Simulation summary

SrMg2MoN4 in Pmn2_1 by r²SCAN -> Sr RMS displacement per axis at 0 K 0.042 Å, Mg RMS displacement per axis at 0 K 0.052 Å, Mo RMS displacement per axis at 0 K 0.031 Å, N RMS displacement per axis at 0 K 0.056 Å
Rb2SrP2O7 in C2/c by r²SCAN -> wavenumber of the most intense Raman band 1026 1/cm, integrated intensity of the strongest Raman line as a percentage of the total 34, absolute Raman efficiency of the dominant peak 38 ×10⁻⁹ per cm per sr, total Raman scattering efficiency 110 ×10⁻⁹ per cm per sr, mean optical dielectric constant 2.47
CuNi2O4 in Fd-3m by r2SCAN+U -> formation energy per atom -0.94 eV per atom
SrAlSiN3 in P2_1 by r²SCAN -> refractive index with the optical electric field at polar angle 31° from the z-axis and azimuthal angle 0° from the x-axis 2.100, refractive index for polarisation parallel to the b-axis 2.134, refractive index with the optical electric field at polar angle 59° from the z-axis and azimuthal angle 180° from the x-axis 2.169